DFT results

| compound | symmetry | system | method | remark | result |
|---|---|---|---|---|---|
| gas-phase reaction MoO(NH₂)₃Cl + NH₃ → MoO(NH₂)₄ + HCl | - | - | PW6B95-D3(BJ)//ωB97X-D3(BJ) | the same calculation in ωB97M-V missed its lab check on transition metals' reaction enthalpies | reaction enthalpy at 298 K 101.8 kJ/mol |
| clean Mo(110) surface | - | band of the antisymmetric Mo-O stretch of OH bonded to three Mo (one mode per cell) at the reacting site after the step H2O → OH* + H* (H2O dissociates at a bond to H), computational cell 1.1 nm² in area | r2SCAN+rVV10 | not checked against measurements; the product may have lower forms | infrared intensity (per cell, field normal to the surface) 0.1 km/mol |
| interstitial H in amorphous In-Ga-Zn-O with an In:Ga:Zn atomic ratio of 2:3:1 | - | realization no. 6 of the 174-atom cell, electron chemical potential at the CBM, atomic reference ½H₂ | DD-PBE0 | a learned potential made the glass; the activation energy is too high, to judge by measurements | lowest formation energy plus long-range migration barrier (charge +1) 0.82 eV |
| an extra Cr atom in hydrogenated amorphous silicon nitride (SiN:H) with 20% H | - | charge +3, Fermi level at mid-gap, mean over cells' lowest sites | r2SCAN+rVV10 on r2SCAN geometries | not checked against measurements; the glass is a bond-switching model; the glass settled further in some cells; the guest binds to a flaw of the glass in some cells | solution energy (against bulk Cr) 4.14 eV; solution energy (against a free Cr atom) 0.39 eV |
| clean InP(110) slab | - | N atom (in C2H6N; bonded to 2 C, and to In of the surface) of the adsorbed product of the step Ti(NMe2)4 → Ti(NMe2)3* + NMe2*, at a coverage of 0.68/nm² | PBEsol ΔSCF on r2SCAN+rVV10 geometries | its lab check passed, but had no case like this; the product may have lower forms | core-level N 1s binding energy (from the vacuum level of the adsorbate-free surface, calibrated to one measured line) 402.03 eV |
| NbSi₂ | P6₂22 | K diffusion by exchange with a vacancy, Si sublattice, paired with V_Si, rich limits at the elemental references or the onset of spontaneous vacancy formation, other compounds not considered | r2SCAN meta-GGA | this method missed its lab check; diffusion in real samples may be far faster | activation energy of diffusion with equilibrium vacancies (Nb-rich) 1.72 eV; activation energy of diffusion with equilibrium vacancies (Si-rich) 2.52 eV |
| antipolar orthorhombic Pbca HfO₂ with a praseodymium cation fraction of 12.5% and a compensating oxygen-vacancy concentration of 3.12% of O sites | - | cell and ions relaxed to zero stress, single Hf₂₈Pr₄O₆₂ SQS cell | DFT (PBEsol) | not checked against measurements | shortest edge of the pseudocubic cell 5.076 Å; middle edge of the pseudocubic cell 5.137 Å; longest edge of the pseudocubic cell 5.235 Å |
| amorphous In-Ga-Zn-O (In:Ga:Zn = 2:1:1) | - | O atom (bonded to 2 In, 1 Ga and 1 Zn; 2.60 Å from the defect) at an O vacancy holding one H (charge +1; as H on metal; the missing O was bonded to 1 In and 2 Ga; nearest metals Ga at 1.7 Å, Ga at 2.2 Å, In at 2.3 Å, In at 3.0 Å and Zn at 3.4 Å) | LAK on r2SCAN geometries | such values missed their lab check; a learned potential made the glass; the sign means little, as η is near 1 | quadrupole coupling C_Q of ¹⁷O -3.00 MHz |
| amorphous Ga₂O₃ (a-Ga₂O₃) | - | Ga atom (with a share of the trapped electrons; neighbours O at 1.91, 2.01, 2.01, 2.09 and 2.13 Å; nearest metal Ga at 2.73 Å; 1.72 Å from the defect) at an O vacancy (charge 0; the missing O was bonded to 4 Ga; nearest metals Ga at 1.2 Å, Ga at 1.7 Å, Ga at 2.2 Å, Ga at 2.5 Å and Ga at 3.5 Å) | r2SCAN ΔSCF | not checked against measurements; a learned potential made the glass | core-level Ga 2p binding-energy shift (relative to its element's mean in the defect-free film) -0.54 eV |
| the aqueous cleavage of the Si-H bond of SiH(OH)2-H by HF2⁻ | - | 3 further explicit waters, etchant at 1 mol/L, associative path | ωB97M-V/SMD//B3LYP-D4 | this method missed its lab check | Gibbs energy barrier at 25 °C (largest rise from the reactants or any minimum reached first) 53.4 kJ/mol; log10 of the Eyring rate per bond in s⁻¹ (25 °C, 1 mol/L of etchant) 3.4; log10 of the second-order Eyring rate constant per bond in L mol⁻¹ s⁻¹ (25 °C, dilute limit) 3.4 |
| baddeleyite (O₂Zr) | - | Pt-for-Zr substitution, charge -1, spin 1/2, about C1 symmetry, nucleus: O with 1 Pt at 1.98 Å and 2 Zr at 2.02 to 2.15 Å, 1.98 Å from the atom with the most spin | r2SCAN on HSE06 geometries | this charge is never the stable one | quadrupole coupling eQVzz/h of ¹⁷O -5.62 MHz; net spin on the atom (in its Voronoi cell) 0.011 electrons |
| corundum (Al₂O₃) | - | Mg–Cl defect pair (Mg_Al–Cl_O), charge +1, spin 1/2, about C1 symmetry, nucleus: Al with 6 O at 1.86 to 1.96 Å, 1.96 Å from the atom with the most spin | HSE06 hybrid DFT | this charge is never the stable one; the isotropic part lacks core polarization | isotropic ²⁷Al hyperfine coupling a -13.8 MHz; axial ²⁷Al hyperfine coupling b (A∥ = a + 2b) 0.88 MHz |
| N₂H₄ on pristine cubic (bixbyite) Y₂O₃(111) | - | non-dissociative adsorption, θ = 0.52 nm⁻² | r2SCAN+rVV10 | - | net Bader charge on the adsorbate 0.00 e; vacuum level shift on adsorption -0.47 eV |
| Co | Fm-3m | Mn_Co + N_i defect complex, supercell with 108 lattice sites | RPBE on rescaled r2SCAN geometries | not checked against measurements; the functionals find different magnetic states; only an order of magnitude, with no vibrational entropy | log10 of the equilibrium pairing constant (the pairs' concentration over the product of the lone atoms', all per host atom, in dilute solution at 100 °C) 4.0; log10 of the equilibrium pairing constant (the pairs' concentration over the product of the lone atoms', all per host atom, in dilute solution at 400 °C) 2.6 |
| near-interface oxygen vacancy in the a-Al₂O₃/SnO(001) stack | - | site with bonds to 3 Al in the amorphous Al₂O₃ layer, 3.8 Å from interface 2, EF at the top of the SnO valence band, with respect to O₂ molecules | HISS | one site in one model; not checked against measurements | formation energy (charge +1) 7.15 eV; formation energy (charge 0) 7.07 eV |
| N replacing O near the interface of an amorphous HfO₂ layer on amorphous InGaZn₄O₇ | - | 2.8 Å from interface 2 in a-HfO₂, coordinated by 3 Hf and 1 Zn | HSE06 hybrid DFT | one site in one model; one charge is only metastable; includes a wider rearrangement of the stack; not converged with the cell's size; this method missed its lab check | transition level above valence band of amorphous InGaZn4O7 (+1/0) 2.48 eV; transition level below conduction band of amorphous InGaZn4O7 (+1/0) -0.01 eV; transition level above valence band of amorphous HfO2 (+1/0) 2.42 eV; transition level below conduction band of amorphous HfO2 (+1/0) 3.14 eV |
| amorphous Si₃₀B₈O₇₂ (borosilicate glass, 4 B : 15 Si) | - | reaction B-O + HCl → B-Cl + H-O of one molecule with one B-O bond, at one 1.36 Å bond picked as typical, with the attacked B bonded to 3 O, and the leaving O to 1 B and 1 Si at an angle of 149° to the bond, before the molecule comes | r2SCAN+rVV10 | the glass is a bond-switching model | Bader charge of the attacked B 2.44 e; Bader charge of the leaving O -1.63 e |
| bismuth cluster containing 5 atoms, supported on iridium(111) | - | adsorbed without reacting with the surface | r2SCAN+rVV10 | this method missed its lab check; a larger cell may hold a lower, longer shape | energy of the heaped or upright form less the flat-lying form 3.36 eV |
| Te-doped InAlP₂ (P4̅m2), 6.25% Te_P, 1.4×10²¹ cm⁻³ | - | non-SOC calculation, ordered alloy host at its undoped r2SCAN lattice constants, periodic neutral impurity array | LAK on r2SCAN geometries | the same calculation in HSE06 missed its lab check | calculated change in the band gap on doping (between the host-like band edges) -0.064 eV |
| Ti | P63/mmc | Os on Ti's site at the top of the slip by 1/3[-12-10] on (10-10) | r2SCAN meta-GGA | not checked against measurements; a lower structure may be missing; this method probably overstates the magnetism | segregation energy (on the site nearest the fault plane, negative if bound) -0.453 eV; segregation energy (on the lowest site near the fault, negative if bound) -0.706 eV |
| quartz (O₂Si) | P3₂21 | O–Hf defect pair (Oᵢ–Hf_Si), lowest formation energy configuration for each q | HSE06 hybrid DFT | not checked against measurements | change in formation energy at a hydrostatic volume change of -1.5% (charge 0) 93 meV; change in formation energy at a hydrostatic volume change of +1.5% (charge 0) -85 meV; change in formation energy at -2% biaxial strain in the (001) plane (charge 0) 196 meV; change in formation energy at +2% biaxial strain in the (001) plane (charge 0) -164 meV; change in formation energy at -1% strain under uniaxial stress along [100] in the most favourable orientation (charge 0) 20 meV; change in formation energy at +1% strain under uniaxial stress along [100] in the most favourable orientation (charge 0) -61 meV |
| cobalt substituted on an W site at the coincidence interface of tetragonal WSi₂(110) with Si-terminated 3C-polytype SiC(111) | - | solute on an W site 1.3 Å from the interface, one per 0.71 nm², 4:9 cell match, 0.2° rotation, SiC strain -1.7% and -2.5% | r2SCAN meta-GGA | not checked against measurements; an idealized interface, with no sites tried inside the SiC | segregation energy from a substitutional site in bulk WSi2 (negative if bound) -1.68 eV |
| amorphous In-Ga-Zn-O (In:Ga:Zn = 5:1:3) | - | O atom (bonded to 2 In, 1 Ga and 1 Zn; 2.69 Å from the defect) at an O vacancy with one H 3.8 Å away (charge -1; as H on metal; the missing O was bonded to 1 Ga and 2 Zn; the metals nearest to the vacant site are In at 1.6 Å, In at 1.8 Å, Zn at 1.9 Å, Zn at 3.5 Å and In at 3.6 Å) | r2SCAN meta-GGA | such values missed their lab check; a learned potential made the glass; it may ionize in a larger cell; metals trap two of the electrons, and in HSE06 such forms are almost never as stable as charge +1 | quadrupole coupling C_Q of ¹⁷O -3.23 MHz; field-gradient asymmetry η 0.56 |
| the reaction CHCH2NH2* → CCH2NH2* + H* on Co/Si-terminated CoSi2(110) | - | - | rev-vdW-DF2 | a much lower path may exist | C-H distance in the transition state (breaking bond) 1.59 Å; magnitude of the transition state's imaginary frequency (rigid slab) 666 cm-1; net Bader charge on the adsorbate in the transition state -1.26 e; zero-point correction to the forward barrier -0.16 eV |